DFT results

At the DFT (r2SCAN) level, manganese on the nitrogen site in TaN (space group P-6m2) (remark: not checked against measurements) shows a solution energy of Mn relative to bulk Mn and N2 of 8.39 eV.
According to DD-r²SCAN, gallium on the aluminum site neighboring a nitrogen-site vacancy in wurtzite AlN (space group P6_3mc) (total spin moment of 0 μB in the +3 charge state and 1 μB in the +2 charge state) (remark: such values missed their lab check) has a lattice relaxation energy in charge state +3, starting from the relaxed structure of charge state +2 of 1.13 eV, a Huang–Rhys factor for lattice relaxation after the charge-state change +2 → +3, evaluated in charge state +3 of 33, an effective vibrational quantum ħΩ at charge +3 along the generalized coordinate Q between charge states +3 and +2 of 30 meV, a lattice relaxation energy in charge state +2, starting from the relaxed structure of charge state +3 of 1.22 eV, a Huang–Rhys factor for lattice relaxation after the charge-state change +3 → +2, evaluated in charge state +2 of 33 and an effective vibrational quantum ħΩ at charge +2 along the generalized coordinate Q between charge states +3 and +2 of 33 meV.
According to r²SCAN+rVV10, polar orthorhombic HfO2 whose cation sites are 6.25% Al and 6.25% Gd, with 3.12% of the O sites vacant to compensate (zero stress, one Hf28Al2Gd2O62 special quasirandom structure (SQS)) (remark: the polar phase is strongly distorted) has an effective coordination number around O of 3.2 and a mean bond length of oxygen atoms of 2.111 Å.
At the RPBE + harmonic transition-state theory on rescaled r²SCAN geometries and vibrations level, fluorine diffusing interstitially in AlTi2C (space group P6_3/mmc) (fastest direction, in the (001) plane, at 1 bar F2, assuming a dilute solution and no compound formation) (remark: not checked against measurements; one saddle of the network is mostly a move of host atoms, with an assumed prefactor; beyond the dilute limit, so only a formal value) shows a log10 P (permeability in atoms/m/s, T = 100 °C) of 41.1, a log10 P (permeability in atoms/m/s, T = 400 °C) of 30.9 and a log10 P (permeability in atoms/m/s, T = 800 °C) of 26.3.
At the PBE0-D3(BJ)/SMD//B3LYP-D4 level, the Si-H bond of Si(OH)3-H broken by aqueous OH⁻ in the presence of N(CH3)4⁺ (associative route in 1 M pre-associated etchant with 3 extra explicit solvent waters, an alternative to the lowest-lying route located) (remark: this method missed its lab check) shows a Gibbs free energy of activation ΔG‡ at 25 °C for the greatest climb from the reactants or any previously reached minimum of 58.3 kJ mol⁻¹.
According to HSE06 on r²SCAN geometries, Ga-site Ni impurity at the Lomer edge dislocation with P core in GaP (space group F-43m) (Burgers vector 1/2⟨110⟩, line along ⟨110⟩, glide plane (001), core structure: 5/7 ring, one defect per 15.4 Å of line) (remark: not checked against measurements; includes the potential of a charged line, which depends on the cell; the crystal between the cell's cores is strongly sheared) has a -1/-2 charge-state transition energy at the dislocation core, referenced to the bulk valence band edge of 1.14 eV.
According to r²SCAN+rVV10, a titanium interstitial defect in BiSbTe3 (space group P2/m) (ordered phase of the alloy) has a Bader charge on Ti for defect charge state q = +3 of 1.43 e and a Bader charge on Ti for defect charge state q = 0 of 1.26 e.
At the HSE06 ΔSCF on r²SCAN+rVV10 geometries level, a surface Hf atom (bonded to 6 O, and to Cl of the adsorbate; 1.5 Å below the adsorbate-free surface's top heavy atom) beside intact adsorbed SiCl2 on surface-hydroxylated m-HfO2(-111) (2.3 OH_t and 2.3 OH_br per nm²) (coverage 0.76 × 10¹⁴ cm⁻²) (remark: its lab check passed, but had no case like this; its calibration, in a metal, may not carry over; at best metastable, as a reacted form is lower; less sure, as electrons probably drifted into a level that the hole pulls down; less sure for a transition metal in a compound) shows a Hf 4f7/2 binding energy (referenced to the vacuum level of the adsorbate-free surface, calibrated to one measured line) of 21.57 eV.
According to r²SCAN on HSE06 geometries, carbon on the oxygen site neighboring strontium on the zirconium site in monoclinic ZrO2 (charge -1, spin 1/2, on the O site with 3 Zr at a mean 2.09 Å, about C1 symmetry, nucleus: Zr with 6 O at 2.04 to 2.32 Å and 1 C at 2.27 Å, 2.27 Å from the atom with the most spin) has a Voronoi spin population of the atom of 0.012 electrons.
At the r²SCAN+rVV10 on r²SCAN geometries level, interstitial Rh in amorphous Zr2Al2O7 (q = -1, midgap Fermi level, mean over the most stable site in each supercell) (remark: not checked against measurements; a learned potential made the glass) shows an insertion energy relative to bulk Rh of 3.48 eV and a solution energy relative to an isolated Rh atom of -2.30 eV.
According to rev-vdW-DF2, Ru(C6H6)(tmm) adsorbed on Ru(0001) precovered with 7.5 CO per nm² (1.59 nm² cell, tmm: trimethylenemethane) (remark: this method missed its lab check on clean surfaces) has a ΔE_ads (negative for stable adsorption) of -1.92 eV and a change in adsorbate binding energy from the clean surface (positive = weakened, negative = strengthened) of -0.18 eV.
At the DFT (PBEsol) level, S at the Σ11 (113)[1-10] symmetric tilt grain boundary in fcc Au (one solute atom per 0.71 nm²) (remark: only its sign in r2SCAN was checked against measurements) shows a Rice-Wang strengthening energy per solute atom (positive = strengthening, negative = embrittling), solute in its most stable site on either fracture surface of -1.69 eV.
According to HSE06 (partly with r²SCAN force constants) + T-matrix, zinc on the silicon site in 3C-SiC (q = -2) (remark: not checked against measurements; the defect's scattering is probably a little low; a charged defect's resonance can depend on the cell's size) has a ν_res, lowest resonant scattering frequency of phonons, sharp or broad, from phase shifts of 5.4 THz.
At the DFT (r2SCAN) level, an In atom (neighbours O at 2.06, 2.15, 2.21 and 2.27 Å; H at 2.25 Å; nearest metal In at 3.03 Å; 2.02 Å from the defect) with the most spin in its sphere at an O vacancy holding one H (charge 0; as H on metal; the missing O was bonded to 3 In and 1 Zn; nearest metals In at 2.0 Å, In at 2.1 Å, In at 2.4 Å, Zn at 2.5 Å and Zn at 3.5 Å) in non-crystalline In–Ga–Zn oxide with [In]:[Ga]:[Zn] = 2:1:1 (remark: not checked against measurements; a learned potential made the glass; it may ionize in a larger cell; this method's Ga and In couplings were 30 to 70% too small in two measured radicals; the isotropic part lacks core polarization; this form is never the stable one in HSE06) shows an a_iso(¹¹⁵In) of 2237 MHz, a ¹¹⁵In hyperfine coupling tensor principal component (smallest in magnitude) of 2177 MHz, a principal hyperfine parameter Aii of ¹¹⁵In (second largest in magnitude) of 2183 MHz and a largest-magnitude principal value of the ¹¹⁵In hyperfine tensor of 2352 MHz.
At the HISS level, interstitial O near the interface of amorphous Al2O3 on amorphous SiO2 (5.5 Å into the amorphous SiO2 from interface 1, bonded to 2 Si at charge +1, bonded to 2 Si at charge -2) (remark: one site in one model; includes a wider rearrangement of the stack; the defect moves or rebonds away from this site; not converged with the cell's size; its depth differs with its charge; the same calculation in HSE06 missed its lab check) shows a Hubbard U of the defect level, U_eff, with q = 0 as the middle charge state of 2.09 eV and a Hubbard U of the defect level, U_eff, with q = -1 as the middle charge state of -1.91 eV.
At the RPBE level, a Si dangling bond (backed by three Si) near the interface of HfO2 on Si(001) (0.6 Å into the Si from interface 1, the upper (001) face of Si against HfO2, total charge 0, reaction: Si• + HCl → Si-Cl + H) (remark: one path at one site in one model; the bonds that change differ from those named; the released atom ends up bonded, not free; not checked against measurements) shows an initial-state energy, EIS, with the lone neutral dangling bond and HCl in the gas phase as the energy zero of 1.90 eV and a FS energy referenced to the separated reactants, neutral dangling bond and gas-phase HCl of 0.69 eV.
According to r²SCAN ΔSCF on r²SCAN+rVV10 geometries, a C atom (in C6H18AlN3; bonded to 3 H and N; C-N 1.46 Å; one of 4 alike) of reacted Al(NMe2)3 (inserted into a surface Ge-Si bond) on hydrogen-passivated Si0.5Ge0.5(100)-2×1 surface (one H on each dimer atom) (coverage 0.82 × 10¹⁴ cm⁻²) (remark: not checked against measurements; one random arrangement of the alloy; other products may be lower) has a binding-energy shift of the C 1s photoelectron peak relative to C attached to 3 H and one N in gaseous tris(dimethylamino)alane of -1.30 eV, an initial-state part of the C 1s shift (relative to C bonded to 3 H and N in gaseous Al(NMe2)3) of 0.21 eV and a final-state (screening) part of the C 1s shift (relative to C bonded to 3 H and N in gaseous Al(NMe2)3) of -1.51 eV.
At the LAK on r²SCAN geometries level, a Ga atom (bonded to 4 O; 3.66 Å from the defect) at an O vacancy holding one H (charge -1; as H on metal; the missing O was bonded to 1 In and 2 Ga; nearest metals Ga at 1.7 Å, Ga at 1.9 Å, In at 2.2 Å, In at 3.2 Å and Ga at 3.5 Å) in amorphous indium gallium oxide with an atomic In:Ga ratio of 1:2 (remark: such values missed their lab check; a learned potential made the glass; the structure isn't a minimum in HSE06; metals trap two of the electrons, and in HSE06 such forms are almost never as stable as charge +1) shows a C_Q(⁷¹Ga) of -9.8 MHz.
According to rev-vdW-DF2, the elementary reaction Ti(CH3)Cl3(ads) + SiI3(ads) → Ti(CH3)Cl2(ads) + SiClI3(ads) on the Si-terminated (021) surface of C49-TiSi2 in the a < c < b setting (remark: DFT didn't follow the whole path) has a titanium-chlorine distance in the activated complex (bond being broken) of 2.25 Å, a forming Cl-Si bond distance at the TS of 3.72 Å, a magnitude of the TS imaginary frequency with the slab atoms held fixed of 35 cm⁻¹, a q_Bader(ads) at the TS of -0.38 e and a ZPVE correction to the forward barrier height of -0.01 eV.
According to r²SCAN on r²SCAN+rVV10 geometries, one NO molecule in porous carbon-doped oxide (SiCOH) with a methyl-to-silicon ratio of 2:3 (Si27C18O45H54 supercell) (at the minimum-energy site of one simulation cell, centre 2.78 Å from the closest atom of the guest-free glass, closest contact O···H = 2.70 Å) (remark: not checked against measurements; the glass is a bond-switching model; the search can miss sites where the gas takes an electron or reacts) has a solution energy (relative to the free gas, negative if bound) of -0.09 eV.
At the r²SCAN on HSE06 geometries level, cadmium on the gallium site neighboring a nitrogen-site vacancy in wurtzite GaN (space group P6_3mc) (charge +1, spin 1/2, about Cs symmetry, nucleus: N with 4 Ga at 1.90 to 1.97 Å, 3.65 Å from the atom with the most spin, mean of 2 alike) (remark: this charge is never the stable one; in a test radical the isotropic part was over 25% off the all-electron value) shows a ¹⁴N isotropic hyperfine coupling constant of 5.19 MHz and a nitrogen-14 anisotropic hyperfine parameter (A∥ − a)/2 of 1.70 MHz.
At the DFT (PBEsol) level, the band of the bend of OH bonded to Si (mixed with the Si-O stretch of OH bonded to Si; the higher in wavenumber of 2 such; one mode per cell) at the reacting site after the step O-SiMe3* + ZrCl4 → O-ZrCl3* + SiMe3Cl (earlier: SiMe3(NMe2) binds at O-H and loses NMe2 as HNMe2) on Q³ α-cristobalite SiO2(101) surface (4.9 SiOH nm⁻²) (in-plane cell area of 1.6 nm²) (remark: not checked against measurements; the product may have lower forms) shows a per-cell infrared absorption intensity for light polarized normal to the surface of 8.1 km/mol.
According to B3LYP-D4/C-PCM, the fifth transition state in the aqueous cleavage of the Si-O bond of SiF3-OSi(OH)3 (a cluster model of SiO2) by OH⁻ (6 further explicit waters, etchant at 1 mol/L, associative path; at this point: H transfer) has an internuclear distance of the scissile Si–O bond to the leaving group of 1.907 Å and a magnitude of the imaginary wavenumber of 624 cm⁻¹.
At the PBEsol + Kubo-Greenwood level, randomly placed Cl atoms on Rh sites in Rh (space group Fm-3m) (2.9 per 100 lattice sites, atoms at rest, averaged over directions) shows a residual electrical resistivity of 11.8 micro-ohm cm and a residual electrical resistivity normalized by defect concentration of 4.1 μΩ cm per % of sites.